{"compound": "half-Heusler IrNbGe", "system": "V(Ge)^{0} center, 48-atom cell, from the pure elements", "method": "HSE06", "remark": "doubtful: it includes the strain energy of another functional's geometry", "formation energy [eV]": 5.65}
{"compound": "Ti2Sc2N3", "space_group": "P-1", "system": "P(N) center (next to 3 Sc and 3 Ti), 1 in 15", "method": "GAM", "remark": "doubtful: it includes the strain energy of another functional's geometry", "ΔE_sub [eV]": 2.32}
{"compound": "ZnCu2O4", "space_group": "R3m", "system": "V(O)^{0} center (site 1 of 4), 28-atom cell", "method": "HSE06", "density of states within about 0.4 eV of the Fermi energy [states/eV per atom]": 0.250}
{"compound": "(001) CuCo8 surface", "space_group": "I4/mmm", "system": "5.2 Å film", "method": "SevenNet-l3i5 (machine-learned potential)", "surface energy [J/m2]": 2.47}
{"compound": "KBa3Nb4O12", "space_group": "P4/mmm", "method": "vdW-DF-cx", "density of states within about 0.4 eV of the Fermi energy [states/eV per atom]": 0.225}
{"compound": "AlB2As3", "space_group": "I-4m2", "method": "HSE06", "theoretical largest spacing between adjacent energy levels near the Fermi level [eV]": 1.262, "theoretical gap between the highest occupied and lowest unoccupied levels [eV]": 1.262}
{"compound": "Li2O", "space_group": "Fm-3m", "measured": "formation enthalpy = -599.1 kJ/mol (anti-CaF2 type)", "method": "HSE06", "formation energy [eV/atom]": -1.89}
{"compound": "WMnAl2O8", "space_group": "Cmmm", "method": "HSE06", "remark": "doubtful: it includes the strain energy of another functional's geometry", "formation energy [eV/atom]": -2.37}
{"compound": "orthorhombic TiLaO3", "space_group": "Pnma", "system": "Ag(Ti) center, 1 in 8", "method": "r2SCAN", "a-axis lattice constant [Å]": 5.666, "cell parameter along the b axis [Å]": 7.956, "lattice parameter c [Å]": 5.605, "average nearest-neighbor distance at the 6-coordinate dopant site [Å]": 2.291, "lattice volume change on a per-atom basis [%]": 2.859}
{"compound": "Mg2CoH5", "space_group": "P4/nmm", "system": "Fe substituting for Co, 1 in 8", "method": "HSE06", "a-axis lattice constant [Å]": 4.413, "lattice parameter c [Å]": 6.477, "average nearest-neighbor distance at the 5-coordinate dopant site [Å]": 1.572, "lattice volume change on a per-atom basis [%]": 0.176}
{"compound": "La2Ni3Si2", "space_group": "C2/m", "system": "(001) surface, 11.9 Å film", "method": "WC", "density of states within about 0.2 eV of the Fermi energy [states/eV per atom]": 0.731}
{"compound": "Ta11W", "space_group": "Cmmm", "system": "(010) surface, 13.9 Å film", "method": "HSE06", "theoretical Eg [eV]": 0.00}
{"compound": "CsAgBiCl6", "space_group": "C2", "system": "(100) surface, 3.6 Å film", "method": "HSE06", "remark": "doubtful: the cells may differ in a second way, such as a distortion that only some of them made, so their differences needn't come from the stated change", "electron work function [eV]": 6.35}
{"compound": "(110) zircon-type CrPrO4 surface", "system": "5.1 Å film", "method": "r2SCAN", "ionization potential [eV]": 5.00}
{"compound": "Rh", "system": "slab cut parallel to the (001) plane, about 9 Å thick, with Ru for the outermost Rh", "method": "PBEsol", "electron work function [eV]": 5.21}
{"compound": "Ba6Se5", "space_group": "C2/m", "method": "r2SCAN", "calculated density [g/cc]": 4.607, "mean distance to the closest neighbouring atom [Å]": 3.305, "a-axis lattice constant [Å]": 8.134, "cell parameter along the b axis [Å]": 14.08, "lattice parameter c [Å]": 8.135, "cell angle beta (conventional cell) [deg]": 109.5}
{"compound": "In2MgSe4", "space_group": "I-4", "system": "Ge(In) center (site 1 of 2), 1 in 10", "method": "r2SCAN", "total magnetic moment per cell [μ_B]": 1, "highest spin moment of any atom [μ_B]": 0.159}
{"compound": "Hf4SiP", "space_group": "P4/mcc", "system": "Ta(Hf) center, 1 in 16", "method": "r2SCAN", "density of states within about 0.4 eV of the Fermi energy [states/eV per atom]": 0.386}
{"compound": "C4N2H12Cl", "space_group": "P21/c", "method": "revM11", "theoretical Eg [eV]": 11.13}
{"compound": "RuNiGaAl", "space_group": "Pmmm", "system": "Sn substituting for Al, 1 in 8", "method": "r2SCAN", "ΔE_sub [eV]": 2.20}
{"compound": "(010) AlZn5Y6 surface", "space_group": "Cmmm", "system": "7.5 Å film", "method": "PBEsol", "surface energy [J/m2]": 1.15}
{"compound": "Al3PdRh2Zr3", "space_group": "P-62m", "method": "HSE06", "K0 [GPa]": 156}
{"compound": "GeSi4C2", "space_group": "Cm", "system": "neutral Si vacancy (site 6 of 8), 42-atom cell, from the pure elements", "method": "HSE06", "remark": "doubtful: it includes the strain energy of another functional's geometry", "formation energy [eV]": -1.02}
{"compound": "Si6CGe5", "space_group": "P1", "method": "HSE06", "theoretical largest spacing between adjacent energy levels near the Fermi level [eV]": 0.713, "theoretical gap between the highest occupied and lowest unoccupied levels [eV]": 0.713}
{"compound": "(11-20) InCuS2 surface", "space_group": "R3m", "system": "3.9 Å film", "method": "PET-MAD-S 1.6+D3(BJ) (machine-learned potential)", "surface energy [J/m2]": 0.48}
{"compound": "(001) ordered Mg0.5Zn0.5Te surface", "space_group": "Pnma", "system": "11.5 Å film", "method": "N12-SX", "ionization potential [eV]": 5.16}
{"compound": "monoclinic TaBiBa2O6", "system": "Mg(Bi) center, 1 in 4", "method": "r2SCAN", "ΔE_sub [eV]": -2.87}
{"compound": "In2Cu3Pd4", "space_group": "C2/m", "method": "r²SCAN+SOC", "remark": "doubtful: it includes the strain energy of another functional's geometry", "formation energy [eV/atom]": -0.34}
{"compound": "CaZn", "space_group": "Pm-3m", "system": "(110) surface, 20.4 Å film", "method": "HSE06", "remark": "doubtful: it includes the strain energy of another functional's geometry", "surface energy [J/m2]": 0.70}
{"compound": "Mo2W3Ta2", "space_group": "C2/m", "method": "r2SCAN", "a-axis lattice constant [Å]": 9.585, "cell parameter along the b axis [Å]": 4.512, "lattice parameter c [Å]": 5.311, "cell angle beta (conventional cell) [deg]": 96.04}
{"compound": "TaTiCrC3", "space_group": "Cm", "system": "Mn(Cr) center (site 2 of 2), 1 in 4", "method": "PBEsol", "remark": "doubtful: the cells may differ in a second way, such as a distortion that only some of them made, so their differences needn't come from the stated change", "average nearest-neighbor distance at the 6-coordinate dopant site [Å]": 2.058}
{"compound": "HfNi4Au", "space_group": "F-43m", "system": "Pd substituting for Ni, 1 in 16", "method": "r2SCAN", "density of states within about 0.4 eV of the Fermi energy [states/eV per atom]": 0.666}